Calculated properties

BaNbSbO6 (space group Cm) | r2SCAN meta-GGA | mean bond length at the Nb site for 6-fold coordination: 2.020 Å | mean bond length at the Sb site for 6-fold coordination: 2.006 Å
ordered Ta0.5Nb0.5As0.25P0.75 (space group Cm, no. 8) | r2SCAN meta-GGA | mean bond length at the Nb site for 6-fold coordination: 2.559 Å | mean bond length at the Ta site for 6-fold coordination: 2.559 Å
Ta3NbAsP3 (space group Cm) | r2SCAN meta-GGA | mean bond length at the Nb site for 6-fold coordination: 2.557 Å | mean bond length at the Ta site for 6-fold coordination: 2.555 Å
BaGaNbO5 (barium gallium niobium oxide) (space group C2/c, no. 15) | r2SCAN meta-GGA | mean bond length at the Nb site for 6-fold coordination: 1.992 Å
ordered CuTa0.5Nb0.5O3 (space group C2/m, no. 12) | HSE06 hybrid DFT | mean bond length at the Nb site for 6-fold coordination: 2.000 Å | mean bond length at the Ta site for 6-fold coordination: 2.001 Å
ordered Ta0.75Nb0.25As0.5P0.5 (space group Cm, no. 8) | r2SCAN meta-GGA | mean bond length at the Nb site for 6-fold coordination: 2.580 Å | mean bond length at the Ta site for 6-fold coordination: 2.576 Å